Crystal	Symmetry	Theory	Result
Ni3ZnGaSi	No. 187	r2SCAN	V/N 13.3 A^3/atom
NbON	No. 12	r2SCAN	formation energy per atom -1.93 eV atom⁻¹